When EtCOOH adsorbed on amorphous SiO2 with 4.1 F per nm² (intact molecule, surface coverage 0.69 nm^-2) is calculated with r2SCAN+rVV10 (remark: not checked against measurements; one small patch, and a learned potential made the glass; the surface is metastable, as it has a lower form), the adsorption energy (negative if bound) is -0.73 eV.